Calculated properties

| compound | symmetry | case | method | remark | result |
|---|---|---|---|---|---|
| intermetallic Ru2NbAl | #225 | aluminum–niobium anti-site defect pair, charge: 0 | r2SCAN | - | E_f (close antisite pair) 1.15 eV |
| Cu6TaNbS8 | P-4m2 | (100) surface, ending in half a plane of Cu2S2 over CuTaS2, Cu2S2 and CuNbS2, from the bulk band edges | r2SCAN | - | conduction band minimum below the vacuum level 3.1 eV |
| Y2IrO6 (yttrium iridium oxide) | #14 | (010) facet, outermost layer O, subsurface O and Y | r2SCAN | - | local magnetic moment of the topmost Ir atoms 1.02 μB |
| intermetallic GdAuSn | #186 | (0001) facet, outermost layer Sn, subsurface Au | r2SCAN | - | work function φ 4.4 eV |
| monoclinic hafnium oxide | - | Li interstitial (Li_i) | r2SCAN | some electrons of Li_i(-1) may be the host's own | transition level ε(+1/−1) measured from the VBM 4.61 eV |
| FeIn3Ti2O10 (iron indium titanium oxide) | #4 | (100) facet, outermost layer O, subsurface O and 2 O | r²SCAN+U | - | unoccupied surface-state depth (Ec − Ess) 0.13 eV; mean of the two principal surface stresses (tension positive) 2.8 N/m |
| 4H-silicon carbide | - | Fe interstitial migration, q=0, unpaired electrons: 2 | r2SCAN | - | energy barrier for migration within the (0 0 1) plane 2.11 eV; upper-bound migration barrier for 3D percolation 2.85 eV |
| chalcopyrite zinc silicon phosphide | #122 | P monovacancy (VP) | r²SCAN with HSE06 band edges | - | ZPL energy for electron capture by the +1 charge state 1.02 eV; relaxation energy E_rel (electron capture, initial charge +1) 0.23 eV; average vibrational quantum for electron capture by a centre of charge +1 32 meV; Huang–Rhys factor S (lower bound, electron capture, q = +1) 7.2; classical nonradiative multiphonon (NMP) barrier for electron capture in charge state +1 0.66 eV; luminescence peak if a centre of charge +1 captures an electron radiatively 0.79 eV |